PdP3 (Im-3): calculated and measured properties

### Lattice constant a
| source | value | notes |
|---|---|---|
| r2SCAN meta-GGA | 8.18 Å | calculated |
| lab | 7.705 Å | skutterudite, X-ray powder diffraction |

### Density
| source | value | notes |
|---|---|---|
| GGA-PBEsol | 4.96 g/cm³ | calculated |
| r2SCAN meta-GGA | 4.84 g/cm³ | calculated |
| lab | 5.787 g/cm³ | x-ray |